DFT results

Formula	Symmetry	Functional	Electron effective mass [mₑ]
H4SnNBr3	R3	sX-LDA	0.37
B3PAsSb	Imm2, orthorhombic	r²SCAN	0.33